r²SCAN predicts that a H_i-Na_Sn pair in α-SnO (charge 0, C1 symmetry, atom: the defect's H, with 1 O and 1 Na as neighbours) has a bond angle O-H-Na of 74 degrees.